Calculated properties

[GGA-PBEsol] α-cristobalite SiO2(101) surface with 4.9 single silanol groups per nm², band of the Si-O stretch of O bonded to Hf and Si (mixed with the Hf-O stretch of O bonded to Hf and Si; one mode per cell) at the reacting site after the step O-Hf(C5H5)(NMe2)2* → O-HfH(C5H5)(NMe2)* + MeN=CH2 (earlier: HfCp(NMe2)3 binds at O-H and loses NMe2 as HNMe2), cell area 1.6 nm² (remark: not checked against measurements; the product may have lower forms; rough, from few k-points): IR intensity per cell summed over both in-plane directions = 150 km/mol